DFT results

Crystal, Case, Theory, Remark, "Core-level W 4f7/2 binding energy (from the Fermi level, calibrated to one measured line) [eV]", Core-level W 4f7/2 binding-energy shift (relative to the substrate's own line) [eV]
adsorbate-free W(110), "surface W atom (bonded to 10 W, and to O and C of the adsorbate; 0.1 Å above the adsorbate-free surface's top heavy atom; one of 3 alike) beside reacted tricarbonyl(1,3-cyclohexadiene)ruthenium (split into C8H8O2Ru (on W) and CO (on W)), surface coverage 0.88 nm⁻²", PBEsol ΔSCF on r2SCAN+rVV10 geometries, "its lab check passed, but had no case like this; other products may be lower", 31.59, 0.20